DFT-HSE06 run on rhombohedral AlLaO3 (space group R-3c), As in an interstitial position, with the pure elements as reservoirs (remark: a lower state may be missing; not checked against measurements) finished: formation energy ΔEf with the Fermi level at the center of the bandgap = 8.45 eV, thermodynamically stable charge state at EF = E_VBM + Eg/2 = 1 e, formation energy at the VBM for charge state +3 = 0.74 eV, formation energy at the VBM for charge state +1 = 5.71 eV, formation energy at the VBM for charge state -1 = 13.64 eV